Simulation summary

crystal & case & theory & remark & result \\
\hline
clean AlN(10-10) surface & Ge atom (in GeH3; bonded to 3 H, and to N of the surface) of reacted GeH4 (split into GeH3 (on N) and H (on Al)), adsorption density 1.08 nm⁻² & r2SCAN ΔSCF on r2SCAN+rVV10 geometries & its lab check passed, but had no case like this; a 3p hole stands in for the 3d one; other products may be lower & binding energy E$_{b}$ of the germanium 3d5/2 level with respect to the vacuum level of the surface without adsorbates (calibrated to one measured line) 36.11 eV \\
bare Ge(100) slab with p(2×2) dimer buckling & surface Ge atom (bonded to 3 Ge, and to C of the adsorbate; 0.5 Å below the adsorbate-free surface's top heavy atom) beside intact adsorbed acetone, adsorption density 0.78 nm⁻² & PBEsol ΔSCF on r2SCAN+rVV10 geometries & a 3p hole stands in for the 3d one & binding energy E$_{b}$ of the germanium 3d5/2 level with respect to the vacuum level of the surface without adsorbates (calibrated to one measured line) 33.64 eV; Ge 3d5/2 BE shift from the substrate signal -0.18 eV \\